Simulation summary

We ran HSE06 on a (001)-oriented surface of Ti-Pd compound TiPd4 (space group I4/m, No. 87) (thickness t = 7.7 Å) and found that its density of states within about 0.2 eV of the Fermi level is 0.485 states/eV per atom.
When a (001)-oriented surface of Rh-In compound RhIn4 (space group P4/mmm, No. 123) (thickness t = 6.0 Å) is calculated with LDA, the work function is 4.4 eV.
We ran PBEsol on a neutral vacant Rh site (VRh) (5-fold site) in rhodium nickel silicide Rh4NiSi2 (space group R-3m, No. 166) (supercell of 28 atoms) and found that its density of states within about 0.4 eV of the Fermi level is 0.804 states/eV per atom.
When a neutral vacant Si site (VSi) (site 3 of 5) in GeSi5 (space group P6_3mc, No. 186) (supercell of 48 atoms) is calculated with GFN1-xTB (tight binding) (remark: doubtful: the cell, or its vacuum, may be too small for this result), the computed widest gap near the Fermi level is 0.278 eV and the computed gap between filled and empty levels is 0.278 eV.
We ran HSE06+D3(BJ) on an As substitutional on Se (AsSe) (site 1 of 3) in SSe (space group P1, No. 1) (1 out of 12) (remark: doubtful: a missing or small moment may come from starting with too little spin, or none) and found that its computed widest gap near the Fermi level is 1.478 eV and its computed gap between filled and empty levels is 0.000 eV.
We ran HSE06 on a neutral Sb-on-Ag antisite (Sb(Ag)) in Ag2S6SbV3 (space group P-62m, No. 189) (supercell of 36 atoms) and found that its density of states within about 0.4 eV of the Fermi level is 0.310 states/eV per atom.
When the (110) surface of Ta3Nb4Rh (space group P4/mmm) (4.6 Å film) is calculated with HSE06 (remark: doubtful: it includes the strain energy of another functional's geometry), the surface energy is 2.4 J/m².
We ran r2SCAN-L on Ta2W3S10 (space group Cm) (remark: doubtful: it includes the strain energy of another functional's geometry) and found that its energy of formation is -1.0 eV per atom.
We ran r2SCAN+rVV10 on Pb substituting for Ti in L12 TiPt3 (space group Pm-3m) (1 in 8) and found that its substitution energy is 3.1 eV.
We ran HSE06 on a Sn substitutional on Sb (SnSb) (next to 1 Al and 3 Ga) in Al3As6Ga5Sb2 (space group Pm, No. 6) (1 out of 4) and found that its computed widest gap near the Fermi level is 0.623 eV and its computed gap between filled and empty levels is 0.000 eV.
We ran GW (G0W0 from PBE) on NbSe2Cl2 (space group P-1) and found that its computed smallest direct gap is 1.908 eV.
We ran HSE06 on a (110)-oriented film of Gd-Pd-Bi compound GdPdBi (with a thickness of about 12 Å) and found that its net moment is 2.3 μB per atom.
When Sn substituting for Sb in Rb3SbF6 (space group R3) (1 in 4) is calculated with AM05 (remark: doubtful: it includes the strain energy of another functional's geometry), the substitution energy is 0.1 eV.
We ran HSE06 on the (010) surface of MgCdHg3Te5 (space group Imm2) (9.2 Å film) and found that its computed smallest direct gap is 1.639 eV.
We ran HSE06 on the (010) surface of Au2GeBi2 (space group P-1) (18.0 Å film) (remark: doubtful: it includes the strain energy of another functional's geometry) and found that its surface energy is 0.5 J/m².
When a Na substitutional on Ca (NaCa) (12-fold site) in B2Ca3Pd9Sn (space group P-3m1, No. 164) (1 out of 6) is calculated with PET-OMAD-S (machine-learned potential), the substitution energy is 1.8 eV.
We ran PBEsol on a (001)-oriented film of AsIrSb (thickness ≈ 9 Å, indices referred to the ordered cell, Bi substituted for the outermost As) and found that its work function is 4.4 eV.
When a (010)-oriented surface of Cd2Mg2S3Se (space group Cm, No. 8) (thickness t = 10.3 Å) is calculated with HSE06, the computed band gap is 3.2 eV.
We ran PET-OMAD-S (machine-learned potential) on a (110)-oriented surface of Mg-Ti-Ir-Al compound MgTiIrAl (space group F-43m, No. 216) (thickness t = 17.5 Å) and found that its surface energy is 1.6 J/m².
When neutral H in an interstitial position (H(i)) in As3Ca4La2O2 (space group I4/mmm, No. 139) (44-site supercell, all Δμ = 0 relative to the elemental phases) is calculated with r2SCAN, the defect formation energy is -0.8 eV.
When Ag3SiTe4 (space group Pmn2_1, No. 31) is calculated with PBEsol, the density of states within about 0.4 eV of the Fermi level is 0.489 states/eV per atom, the shear modulus (Hill average) is 10.71 GPa, the Young's modulus (Hill average) is 30.00 GPa, the Poisson's ratio (Hill average) is 0.401, the longitudinal speed of sound in a polycrystal is 3.257 km/s and the transverse speed of sound in a polycrystal is 1.324 km/s.
We ran r2SCAN on a Mo substitutional on Ti (MoTi) in lanthanum titanium aluminum germanide LaTiAlGe2 (space group I-4m2, No. 119) (1 out of 5) and found that its lattice constant a is 4.090 Å, its lattice constant c is 12.07 Å, its mean distance from the doped site to its 8 nearest neighbours is 2.723 Å and its change in volume per atom is -0.653 %.
When a 2D sheet of beta-CoH2O2 (3-layer stack) is calculated with LDA, the net moment is 0.6 μB per atom.
When a (0001)-oriented surface of Au-Ag compound Au3Ag (space group P6_3/mmc, No. 194) (thickness t = 4.8 Å) is calculated with HSE06 (remark: doubtful: it includes the strain energy of another functional's geometry), the surface energy is 0.7 J/m².
We ran LDA on a (010)-oriented surface of N2S2Sr5 (space group C2/m, No. 12) (thickness t = 9.7 Å) and found that its ionization potential is 3.3 eV.
We ran r2SCAN on a Fe substitutional on Ni (FeNi) (next to 6 Al, 2 Cu and 6 Ni) in Ni-Cu-Al compound Ni6CuAl5 (space group Immm, No. 71) (x_Fe = 16.7%) and found that its density of states within about 0.4 eV of the Fermi level is 0.503 states/eV per atom and its spin polarisation near the Fermi level is -8.04 %.
We ran HSE06 on a (311)-oriented surface of manganese germanide Mn3Ge (space group Pm-3m, No. 221) (thickness t = 5.4 Å) (remark: doubtful: it includes the strain energy of another functional's geometry) and found that its surface energy is 1.0 J/m².
When a (10-10)-oriented film of Y-Cu-Al compound Y3CuAl5 (thickness ≈ 12 Å, indices referred to the ordered cell, Lu substituted for the outermost Y) is calculated with HSE06, the density of states within about 0.2 eV of the Fermi level is 0.313 states/eV per atom.
We ran r2SCAN+D3(BJ)-ATM on the (010) surface of Rb2PdO2 (space group Immm) (6.1 Å film) and found that its computed band gap is 0.5 eV.
We ran PBEsol on a Pt substitutional on Co (PtCo) in Zr-Co-Al compound Zr2Co3Al (space group P6_3/mmc, No. 194) (x_Pt = 16.7%) (remark: doubtful: the average over energy may be far from the value at the Fermi level itself, and can even change the other way) and found that its density of states within about 0.4 eV of the Fermi level is 0.953 states/eV per atom.
When the (100) surface of InCu3Au4Sn4 (space group C2/m) (13.2 Å film) is calculated with r2SCAN+SOC, the work function is 4.5 eV.
We ran HSE06 on BiMgN4SbZn (space group Pc, No. 7) and found that its computed band gap is 1.6 eV.